DFT (PBE) run on ErNiSi4 [Pbam, No. 55] finished: lattice constant a = 7.148 Å, lattice constant b = 16.24 Å, lattice constant c = 3.605 Å
DFT (PBE) run on SrGa2In2 [Imm2, No. 44], -2.4% biaxial strain in the (010) plane finished: lattice constant a = 4.483 Å, lattice constant b = 5.001 Å, lattice constant c = 11.35 Å, density = 5.959 g/cm³, mean distance to the nearest neighbour = 2.844 Å, shortest distance from In to its first shell of neighbours = 2.647 Å
DFT (PBE) run on Mg2ZnO3 [P-6m2], +1.2% uniaxial strain along [1-100] finished: lattice constant a = 3.540 Å, lattice constant c = 12.88 Å, density = 3.885 g/cm³, mean distance to the nearest neighbour = 2.034 Å, shortest distance from Mg to its first shell of neighbours = 2.033 Å, longest distance from Mg to its first shell of neighbours = 2.161 Å
DFT (PBE) run on In2Ga3Al3N8 [Cm] finished: lattice constant a = 21.96 Å, lattice constant b = 3.263 Å, lattice constant c = 5.697 Å, density = 5.314 g/cm³, mean distance to the nearest neighbour = 1.947 Å, β of the conventional cell = 104.8 °
DFT (PBEsol) run on NbN [P63mc] finished: lattice constant a = 3.150 Å, lattice constant c = 5.955 Å, density = 6.938 g/cm³, mean distance to the nearest neighbour = 1.965 Å, shortest distance from N to its first shell of neighbours = 1.965 Å, longest distance from N to its first shell of neighbours = 2.082 Å; vs measured: NbN (cubic, Fm-3m): density = 8.47 g/cm³ (298 K)
PBE+D3(BJ) run on NbWSe3Te [P3m1, No. 156], +2.25% biaxial strain in the (0001) plane finished: lattice constant a = 3.463 Å, lattice constant c = 12.87 Å, density = 7.972 g/cm³, mean distance to the nearest neighbour = 2.609 Å, shortest distance from Nb to its first shell of neighbours = 2.577 Å, longest distance from Nb to its first shell of neighbours = 2.781 Å
DFT (PBE) run on Mg3Hg3Se5S [Cm, No. 8] finished: lattice constant a = 7.479 Å, lattice constant b = 12.96 Å, lattice constant c = 7.394 Å, density = 5.421 g/cm³, mean distance to the nearest neighbour = 2.579 Å, β of the conventional cell = 109.7 °
PBE+D3(BJ) run on ordered Hf0.5Zr0.5Cl3 [P312, No. 149], at 3 GPa finished: lattice constant a = 5.915 Å, lattice constant c = 5.728 Å, density = 4.615 g/cm³, mean distance to the nearest neighbour = 2.486 Å
DFT (LDA) run on Pb2NbTiO6 [P4/mmm], +1.2% biaxial strain in the (110) plane finished: lattice constant a = 3.955 Å, lattice constant c = 7.997 Å, density = 8.648 g/cm³, mean distance to the nearest neighbour = 2.123 Å, shortest distance from Ti to its first shell of neighbours = 1.977 Å, longest distance from Ti to its first shell of neighbours = 1.981 Å
DFT (PBE) run on NbP (niobium monophosphide) [I41md, No. 109], -2% biaxial strain in the (001) plane finished: lattice constant a = 3.276 Å, lattice constant c = 11.67 Å, density = 6.572 g/cm³, mean distance to the nearest neighbour = 2.518 Å, shortest distance from P to its first shell of neighbours = 2.518 Å, longest distance from P to its first shell of neighbours = 2.531 Å; vs measured: unstrained NbP (NbP type, room-temperature phase, I41md): a = 3.325, c = 11.38 Å; unstrained NbP (tetragonal, I41md): density = 6.5 g/cm³ (298 K)
DFT (PBEsol) run on Ba2CdTeS6 [I4/m, No. 87], at 3 GPa finished: lattice constant a = 6.562 Å, lattice constant c = 11.28 Å, density = 4.833 g/cm³, mean distance to the nearest neighbour = 2.656 Å, shortest distance from Te to its first shell of neighbours = 2.556 Å, longest distance from Te to its first shell of neighbours = 2.648 Å
DFT (PBE) run on Zr9Mn4P [Cmcm] finished: lattice constant a = 8.445 Å, lattice constant b = 14.58 Å, lattice constant c = 8.521 Å
DFT (PBEsol) run on HfMoO5 [I4mm, No. 107], at 5 GPa finished: lattice constant a = 5.233 Å, lattice constant c = 9.380 Å, density = 4.583 g/cm³, mean distance to the nearest neighbour = 1.835 Å, shortest distance from Hf to its first shell of neighbours = 1.944 Å, longest distance from Hf to its first shell of neighbours = 1.990 Å
PBE+D3(BJ) run on SnMoS4 [Cm], +1.6% uniaxial strain along [010] finished: lattice constant a = 11.36 Å, lattice constant b = 3.408 Å, lattice constant c = 6.228 Å, density = 4.801 g/cm³, mean distance to the nearest neighbour = 2.441 Å, shortest distance from Mo to its first shell of neighbours = 2.368 Å
PBE+D3(BJ) run on WPI [P-6m2, No. 187], at 2 GPa finished: lattice constant a = 3.305 Å, lattice constant c = 12.11 Å, density = 9.909 g/cm³, mean distance to the nearest neighbour = 2.608 Å, shortest distance from W to its first shell of neighbours = 2.431 Å, longest distance from W to its first shell of neighbours = 2.785 Å
DFT (LDA) run on ordered In0.75Ga0.25Se [I-42m, No. 121], -0.5% biaxial strain in the (001) plane finished: lattice constant a = 7.765 Å, lattice constant c = 6.459 Å, density = 6.225 g/cm³, mean distance to the nearest neighbour = 2.646 Å, shortest distance from In to its first shell of neighbours = 2.588 Å, longest distance from In to its first shell of neighbours = 3.356 Å